First-principles data

When SnGe2SiTe2S6 in P1 is calculated with SCAN+rVV10 (remark: doubtful: it includes the strain energy of another functional's geometry), the mixing energy relative to SnGe2SiTe8 and SnGe2SiS8 in the P-4 structure is 19.91 meV per atom.
When the scandium nickel borocarbide(100) surface in I4/mmm (8.4-Å-thick slab) is calculated with hybrid DFT (HSE06), the density of states within about 0.2 eV of the Fermi energy is 0.462 states/eV per atom.
We ran DFT-PBEsol on a neutral Si vacancy (8-fold site) in BaPd6Si4 in P-6m2 (33-atom cell, from the pure elements) and found that its E_f is 1.36 eV.
We ran DFT-PBEsol on the indium bismuthide(010) surface in Pmmn (14.1-Å-thick slab) and found that its E_surf is 0.47 J m⁻².
We ran DFT-PBEsol on MgCdZn4S6 in Cm and found that its Mg–neighbour distance averaged over the 4 closest atoms is 2.448 Å and its Cd–neighbour distance averaged over the 4 closest atoms is 2.520 Å.
When Ge substituting for In in wolframite-type InVO4 in P2/c (1 in 4) is calculated with DFT (r2SCAN), the energy of substitution is 0.91 eV.
When the (10-11) surface of Ni2Sn3 in R-3c (10.5 Å film) is calculated with HSEsol, the calculated E_gap is 0.00 eV.
We ran SevenNet-l3i5+D3(BJ) (machine-learned potential) on Nb substituting for Hf (site 1 of 2) in Hf2Ti2S5Se3 in P3m1 (1 in 8) and found that its energy of substitution is 1.62 eV.
We ran DFT-PBEsol on Pt3BSi8P6 in P1 (distant dopant pair) and found that its pair interaction energy E_int (negative values indicate attraction) is 0.731 eV.
We ran DFT (r2SCAN) on substitutional P on the Po site in NaLiPo in P4/nmm (on 1 of 8 sublattice sites) and found that its lattice parameter along the a axis is 4.547 Å, its c lattice constant is 7.520 Å, its average of the 9 shortest interatomic distances from the doping site is 2.896 Å and its change in average atomic volume is -4.294 %.
When the Cd3Zn2S3Se2(100) surface in Imm2 (6.0-Å-thick slab) is calculated with DFT-PBEsol, the ionization potential is 5.53 eV.
We ran hybrid DFT (HSE06) on the (11-20) surface of InSnI3 in R-3 (8.0 Å film) and found that its electron affinity is 3.27 eV.
When substitutional Sb on the Ir site in B2 IrAl (on 1 of 16 sublattice sites) is calculated with OFR2, the density of states within about 0.4 eV of the Fermi energy is 0.356 states/eV per atom.
We ran DFT (r2SCAN) on neutral As on the Ni site (site 1 of 2) in Zr2TiPd2Ni2As4 in P1 (33-atom supercell, referenced to the pure elements) and found that its E_f is 3.09 eV.
When substitutional Fe on the Co site in Heusler MnCo2Ge (on 1 of 16 sublattice sites) is calculated with SCAN+rVV10, the density of states within about 0.4 eV of the Fermi energy is 0.382 states/eV per atom, the spin polarization near E_F is 71.18 %, the total magnetic moment per cell is 39.1 μ_B and the largest atomic spin magnetic moment is 3.192 μ_B.
When a neutral In monovacancy (site 2 of 3) in In5Al in Cmmm (supercell of 36 atoms) is calculated with hybrid DFT (HSE06), the density of states within about 0.4 eV of the Fermi energy is 0.404 states/eV per atom.
We ran DFT (r2SCAN) on the Hf5MoN6(10-10) surface in P-62m (9.2-Å-thick slab) and found that its density of states within about 0.2 eV of the Fermi energy is 0.411 states/eV per atom.
When Pb substituting for Mg in MgRh2 in Fd-3m (6.25% Pb) is calculated with optB88-vdW, the density of states within about 0.4 eV of the Fermi energy is 1.080 states/eV per atom.
When neutral Li on the Na site in K2NaLiTe2 in P-4m2 (48-atom supercell, referenced to the pure elements) is calculated with DFT-PBEsol, the E_f is -0.38 eV.
When Mg4Sc5Al in P4/mmm is calculated with r²SCAN+rVV10, the density of states within about 0.4 eV of the Fermi energy is 0.868 states/eV per atom.
We ran PET-MAD-S 1.6 (machine-learned potential) on the MgIrP(010) surface in P2_1/c (7.7-Å-thick slab) and found that its E_surf is 1.48 J m⁻².
We ran GAM on γ-magnesium orthosilicate and found that its calculated maximum gap around the Fermi energy is 5.218 eV and its calculated E_LUMO − E_HOMO is 5.218 eV. In experiments on Mg2SiO4 (forsterite, Pnma), the band gap is 8.8 eV.
When Cs3Ag2Cl3IBr in I-4m2 is calculated with PET-OMat-S (machine-learned potential) (remark: doubtful: the cell and its end members may not have kept one structure), the mixing energy relative to Cs3Ag2Cl3Br2 and Cs3Ag2Cl3I2 in the I4/mmm structure is -1.625 meV per atom.
When the PdGaAl(100) surface in I4mm (10.0-Å-thick slab) is calculated with DFT (r2SCAN), the density of states within about 0.2 eV of the Fermi energy is 0.233 states/eV per atom.